Calculated properties

Within DD-RSH-CAM, an interstitial B atom (B_i) in AlSb (remark: a lower state may be missing; the guest may have taken a host atom's site; a further charge may be stable; this method missed its lab check) is found to have a max. stable charge state q of 1 e.
gaseous SiCl4(PMe3) (name: tetrachloro(trimethylphosphine)silicon) was studied in binary-encounter-Bethe (BEB) theory on Hartree-Fock orbitals with an ωB97M-V threshold (remark: not checked against measurements), where its total electron-impact ionization cross section Q_ion(10 eV) equals 0.0956 Å², its total electron-impact ionization cross section Q_ion(12 eV) equals 0.630 Å², its total electron-impact ionization cross section Q_ion(15 eV) equals 3.08 Å², its total electron-impact ionization cross section Q_ion(20 eV) equals 9.19 Å², its total electron-impact ionization cross section Q_ion(30 eV) equals 18.0 Å² and its total electron-impact ionization cross section Q_ion(50 eV) equals 25.2 Å².
An O atom (bonded to 1 In, 2 Ga and 1 Zn at 1.86 to 2.29 Å) in amorphous InGaZnO4 (defect-free, quenched sample 5) was studied in r²SCAN (remark: such values missed their lab check; a learned potential made the glass), where its electric quadrupole coupling constant C_Q of the O-17 nucleus equals -3.31 MHz and its asymmetry parameter of the nuclear quadrupole interaction equals 0.56.
A free-standing 3.01 nm thick (100) film of W (Im-3m) (19 atomic layers) was studied in PBEsol + non-self-consistent spin-orbit coupling on rescaled r2SCAN geometries, where its Fermi-level DOS per atom equals 0.570 states/(eV atom).